Computed values

| Compound | System | Functional | Remark | Energy change from the stoichiometric interface (relative to F2 at 0 K, uncorrected) [eV per F added] |
|---|---|---|---|---|
| short-circuited Ru(0001)/Pca2_1-ZrO2(111)/Ru(0001) heterostructure | 6 cation planes thick, hcp Ru strained to fit the film, abrupt single-domain model, polarization counted from cubic fluorite, with 1/2 F added for each outermost cation at its top interface, polarized away from the top interface | LDA on r2SCAN+rVV10 geometries | not checked against measurements; includes any change in the interface's reconstruction | -3.24 |
| orthorhombic (Pca2_1) HfO2(001) ferroelectric capacitor with Ti-terminated TiN(111) electrodes at zero bias | 8 cation planes thick, rock-salt TiN strained to fit the film, abrupt single-domain model, polarization counted from cubic fluorite, with 1/2 F added for each outermost cation at its top interface, polarized toward the top interface | r2SCAN+rVV10 | not checked against measurements; includes any change in the interface's reconstruction | -5.15 |
| short-circuited Ru(0001)/Pca2_1-HfO2(111)/Ru(0001) heterostructure | 6 cation planes thick, hcp Ru strained to fit the film, abrupt single-domain model, polarization counted from cubic fluorite, with 1/2 F added for each outermost cation at its top interface, polarized toward the top interface | PBEsol on r2SCAN+rVV10 geometries | not checked against measurements; includes any change in the interface's reconstruction | -3.39 |
| polar o-phase (Pca21) Hf0.5Zr0.5O2 (111) layer between two grounded Rh (111) contacts | 6 cation planes thick, ordered alloy, fcc Rh strained to fit the film, abrupt single-domain model, polarization counted from cubic fluorite, with 1/2 F added for each outermost cation at its top interface, polarized toward the top interface | r2SCAN+rVV10 | not checked against measurements; the film became distorted at an interface; includes any change in the interface's reconstruction | -3.55 |